First-principles data

the reaction AlHI* → AlH* + I* on Al/Cu-terminated θ-CuAl2(101) was studied in r2SCAN+rVV10//rev-vdW-DF2 (remark: this method puts whole depositions too far uphill), where its reaction energy for separately adsorbed reactants and products equals -0.24 eV.

Within optB88-vdW//rev-vdW-DF2, the surface reaction C5H5* → cyclo[CCHCHCHCH]* + H* over Rh(100) (remark: not checked against measurements) is found to have a reaction energy for separately adsorbed reactants and products of 0.85 eV.